| compound | space group | functional | result |
|---|---|---|---|
| Pd6GeSb | P4/mmm | DFT-r2SCAN | electrons per atom (filled shells, Pd 4d) 9.3; band centre from the Fermi level (filled shells, Pd 4d) -3.22 eV; electrons per atom (filled shells, Ge 4s) 1.5; band centre from the Fermi level (filled shells, Ge 4s) -8.96 eV; electrons per atom (filled shells, Ge 4p) 2.5; band centre from the Fermi level (filled shells, Ge 4p) -4.74 eV |
| HfTi3Sb2As2 | P3m1 | DFT-r2SCAN | interband ε2 (3 eV) 17; interband ε2 (5 eV) 8.7 |
| LiBa3Ir2O9 | P63/mmc | DFT-r2SCAN | bulk over shear modulus 2.23; longitudinal sound speed 4.34 km/s; transverse sound speed 2.30 km/s; mean sound speed 2.57 km/s; Debye temperature 318 K; minimum lattice thermal conductivity 0.86 W/(m K) |
| BaSrAgGe | F-43m, cubic | DFT-r2SCAN | permittivity at 633 nm (ε1) 4.0; permittivity at 633 nm (ε2) 13 |
| Na3LuSi2O7 | P63/m, hexagonal | DFT-r2SCAN | mean electron mass 0.52 electron masses |
| K5LiGe2O7 | P21/c, monoclinic | r²SCAN shifted to the HSE06 gap | onset of direct absorption at 1 per μm 5.35 eV; calculated onset above band gap 0.33 eV; onset of direct absorption at 10 per μm 6.01 eV; direct absorption at 589 nm 0.00 per μm; efficiency of an ideal solar cell 0.5 μm thick by direct absorption 0.0 % |
| TiPd2Au | Pmmn, orthorhombic | DFT-r2SCAN | resistivity times mean free path along worst axis 23.5 ×10⁻¹⁶ Ω m² |
| La8GaSn2 | C2/m | DFT-r2SCAN | mean Bader charge (La) 0.71 e; mean Bader charge (Ga) -1.91 e; mean Bader charge (Sn) -1.89 e |